Simulation summary

## monoclinic BIrRh (P2_1/m, no. 11)
r2SCAN results
interband ε2 (3 eV): 14
interband ε2 (5 eV): 8.8

## tetragonal AsPSn2Sr2 (P4mm, no. 99)
r²SCAN+rVV10 results
interband ε2 (0.5 eV): 2.0
interband ε2 (0.75 eV): 2.2
interband ε2 (1 eV): 2.8
interband ε2 (1.25 eV): 7.9
interband ε2 (1.5 eV): 8.5
interband ε2 (2 eV): 9.9

## cubic Ca6In2O (Fm-3m, no. 225)
r2SCAN results
interband ε2 (0.5 eV): 5.1
interband ε2 (0.75 eV): 3.6
interband ε2 (1 eV): 6.5
interband ε2 (1.25 eV): 9.7
interband ε2 (1.5 eV): 15
interband ε2 (2 eV): 16

## hexagonal CaSi6Y2 (P6/mmm, no. 191)
r2SCAN results
interband ε2 (3 eV): 7.5
interband ε2 (5 eV): 10

## Mg2ZrNb3N6 (C2/m)
r2SCAN results
interband ε2 (0.5 eV): 8.7
interband ε2 (0.75 eV): 27
interband ε2 (1 eV): 26
interband ε2 (1.25 eV): 21
interband ε2 (1.5 eV): 19
interband ε2 (2 eV): 9.0

## monoclinic Ag2PS5 (Cm, no. 8)
r²SCAN+rVV10 results
interband ε2 (0.5 eV): 3.5
interband ε2 (0.75 eV): 4.3
interband ε2 (1 eV): 2.7
interband ε2 (1.25 eV): 2.9
interband ε2 (1.5 eV): 3.7
interband ε2 (2 eV): 1.9

## orthorhombic CHfSc (Pmmn, no. 59)
r2SCAN results
interband ε2 (0.5 eV): 9.9
interband ε2 (0.75 eV): 18
interband ε2 (1 eV): 26
interband ε2 (1.25 eV): 22
interband ε2 (1.5 eV): 19
interband ε2 (2 eV): 11

## Zr4NiGe (I422)
r2SCAN results
interband ε2 (3 eV): 12
interband ε2 (5 eV): 9.0

## rhombohedral Cr2Se3
r2SCAN results
interband ε2 (3 eV): 11
interband ε2 (5 eV): 7.9

## orthorhombic C4Ti6Zn (Cmcm, no. 63)
r2SCAN results
interband ε2 (3 eV): 16
interband ε2 (5 eV): 10

## tetragonal EuLi4N2 (I4_1/amd, no. 141)
r2SCAN results
interband ε2 (0.5 eV): 7.8
interband ε2 (0.75 eV): 5.9
interband ε2 (1 eV): 4.4
interband ε2 (1.25 eV): 5.6
interband ε2 (1.5 eV): 4.0
interband ε2 (2 eV): 3.0

## Ta6CrAl (Pm-3)
r2SCAN results
interband ε2 (3 eV): 16
interband ε2 (5 eV): 11

## tetragonal MgPt6Sn (P4/mmm, no. 123)
r2SCAN results
interband ε2 (0.5 eV): 22
interband ε2 (0.75 eV): 33
interband ε2 (1 eV): 31
interband ε2 (1.25 eV): 24
interband ε2 (1.5 eV): 31
interband ε2 (2 eV): 33

## BaAg2BiP (P4/nmm)
r²SCAN+rVV10 results
interband ε2 (0.5 eV): 24
interband ε2 (0.75 eV): 18
interband ε2 (1 eV): 9.8
interband ε2 (1.25 eV): 6.8
interband ε2 (1.5 eV): 5.9
interband ε2 (2 eV): 6.7

## tetragonal Mg6PtRh2 (P4_2/mnm, no. 136)
r2SCAN results
interband ε2 (3 eV): 11
interband ε2 (5 eV): 4.4

## tetragonal LaPtRhSn2 (P4/nmm, no. 129)
r2SCAN results
interband ε2 (3 eV): 10
interband ε2 (5 eV): 7.1

## monoclinic Al2Pd2Pt3 (C2/m, no. 12)
r2SCAN results
interband ε2 (0.5 eV): 67
interband ε2 (0.75 eV): 47
interband ε2 (1 eV): 36
interband ε2 (1.25 eV): 28
interband ε2 (1.5 eV): 24
interband ε2 (2 eV): 21

## orthorhombic Ag2Cl5Pd (Cmcm, no. 63)
r²SCAN+rVV10 results
interband ε2 (3 eV): 1.9
interband ε2 (5 eV): 2.3

## orthorhombic In3Sr2Zn (Pmm2, no. 25)
r2SCAN results
interband ε2 (0.5 eV): 25
interband ε2 (0.75 eV): 16
interband ε2 (1 eV): 10
interband ε2 (1.25 eV): 18
interband ε2 (1.5 eV): 23
interband ε2 (2 eV): 16

## tetragonal CaPd4Sn3Sr2 (P-4m2, no. 115)
r2SCAN results
interband ε2 (3 eV): 8.2
interband ε2 (5 eV): 5.0

## cubic CoIrMgNb (F-43m, no. 216)
r2SCAN results
interband ε2 (3 eV): 28
interband ε2 (5 eV): 11

## cubic GdIrK2O6 (Fm-3m, no. 225)
r2SCAN results
interband ε2 (0.5 eV): 0.81
interband ε2 (0.75 eV): 0.23
interband ε2 (1 eV): 0.34
interband ε2 (1.25 eV): 4.6
interband ε2 (1.5 eV): 5.2
interband ε2 (2 eV): 8.4

## 312 MAX phase C2Hf3Sn
r2SCAN results
interband ε2 (0.5 eV): 27
interband ε2 (0.75 eV): 27
interband ε2 (1 eV): 22
interband ε2 (1.25 eV): 21
interband ε2 (1.5 eV): 23
interband ε2 (2 eV): 19

## tetragonal HfNi4Zn8 (I4/mmm, no. 139)
r2SCAN results
interband ε2 (0.5 eV): 118
interband ε2 (0.75 eV): 65
interband ε2 (1 eV): 36
interband ε2 (1.25 eV): 22
interband ε2 (1.5 eV): 16
interband ε2 (2 eV): 18